Compound; System; Theory; Remark; Result
5-layer stack of WS2 in AbA BaB CbC BcB CbC stacking; bottom-up stacking notation, uppercase anions; r2SCAN+rVV10; not checked against measurements; "E_CBM at wave vector 0.53 × ΓK w.r.t. the vacuum above the top surface -4.078 eV; share of the CBM partial charge density in layer 1 from the bottom 4 %; share of the CBM partial charge density in layer 2 from the bottom 13 %; share of the CBM partial charge density in layer 3 from the bottom 33 %; share of the CBM partial charge density in layer 4 from the bottom 36 %; share of the CBM partial charge density in layer 5 from the bottom 14 %"
5-layer MoS₂ slab with the stacking sequence AbA-BcB-AbA-CaC-AbA; bottom-up stacking notation, uppercase anions; rev-vdW-DF2 with spin-orbit coupling; not checked against measurements; "E_CBM at wave vector 0.56 × ΓK w.r.t. the vacuum above the top surface -4.608 eV; share of the CBM partial charge density in layer 1 from the bottom 4 %; share of the CBM partial charge density in layer 2 from the bottom 11 %; share of the CBM partial charge density in layer 3 from the bottom 29 %; share of the CBM partial charge density in layer 4 from the bottom 42 %; share of the CBM partial charge density in layer 5 from the bottom 14 %"
5-layer stack of WSe2 in AbA BcB AbA BcB CbC stacking; bottom-up stacking notation, uppercase anions; r2SCAN+rVV10; not checked against measurements; "E_CBM at wave vector 0.53 × ΓK w.r.t. the vacuum above the top surface -3.838 eV; share of the CBM partial charge density in layer 1 from the bottom 8 %; share of the CBM partial charge density in layer 2 from the bottom 20 %; share of the CBM partial charge density in layer 3 from the bottom 37 %; share of the CBM partial charge density in layer 4 from the bottom 25 %; share of the CBM partial charge density in layer 5 from the bottom 10 %"
5-layer stack of BN in Ab Bc Ab Bc Ca stacking; bottom-up stacking notation, uppercase anions; HSE06 on r2SCAN+rVV10 geometries; not checked against measurements; "CBM energy at the M point referenced to the top-surface vacuum level -0.838 eV; share of the CBM partial charge density in layer 1 from the bottom 0.00 %; share of the CBM partial charge density in layer 2 from the bottom 9 %; share of the CBM partial charge density in layer 3 from the bottom 22 %; share of the CBM partial charge density in layer 4 from the bottom 37 %; share of the CBM partial charge density in layer 5 from the bottom 31 %"